tetragonal InSc2Y (I-4m2, no. 119) by r²SCAN => Y 4d partial density of states at the Fermi level per eV per Y atom 0.43, Sc 3d partial density of states at the Fermi level per eV per Sc atom 0.53, In 5s partial density of states at the Fermi level per eV per In atom 0.008, In 5p partial density of states at the Fermi level per eV per In atom 0.22
Rb3Pa2Se5Cl2 (I4/mmm) by r2SCAN+rVV10 => average Bader volume of Rb 30.2 Å³, average Bader volume of Pa 20.1 Å³, average Bader volume of Se 38.3 Å³, average Bader volume of Cl 38.4 Å³
Sr6TiRu2O12 (C2/m) by r²SCAN => magnetization M 0.00 Bohr magnetons per atom
orthorhombic In4PdRhSr2 (Amm2, no. 38) by r²SCAN => electric field gradient Vzz at Rh 5.88 ×10²¹ V/m², η of the EFG at Rh 0.27, electric field gradient Vzz at Pd 8.21 ×10²¹ V/m², η of the EFG at Pd 0.21, magnitude of the Pd quadrupole coupling constant 131 MHz, highest Pd NQR frequency 38.9 MHz